compound  space group  system  functional  remark  CBM effective mass [mₑ]  measured
NaF3  R-3m  -  HLE17  -  2.64  -
ordered MoSe0.5Te1.5  Cm, #8  2D sheet, 2-layer  r²SCAN+rVV10  -  0.67  -
LiBaBiI6  P312, #149  -  DFT (r2SCAN)  -  0.69  -
CdGePAs  Cc, #9  -  PBEsol+D3(BJ)  doubtful: the gap is so narrow that the bands may be inverted  0.03  -
KPtO6I  P312, #149  -  hybrid DFT (HSE06)  doubtful  2.45  -
Ga5ScN6  C2/m, #12  -  DFT (PBEsol)  -  0.38  -
AsSe2  C2, #5  2D sheet, 1L  rVV10  -  0.55  -
BaAlInPo4  I222, #23  -  BEEF-vdW  -  0.24  -
Ag4Hf2S4TeSe  Cm, #8  -  DFT (r2SCAN)  doubtful  0.42  -
CaSn3GeO9  C2  -  DFT (PBEsol)  -  0.30  -
indium monosulfide (InS)  R-3m, #166  -  OFR2  -  0.18  InS (orthorhombic, Pnnm): electron mass = 0.4 m_e
SrScCuTe3  Cmcm, #63  -  DFT (r2SCAN)  -  0.62  -
MgZn3Se3Te  P3m1, #156  -  HISS  -  0.16  -
CsPb2F5  I4/mmm, #139  -  DFT (r2SCAN)  -  0.43  -
Mg2GeO4  P-3m1  -  DFT (LDA)  -  0.38  -
CdHgZnSe3  Cm, #8  -  SCAN+rVV10  -  0.04  -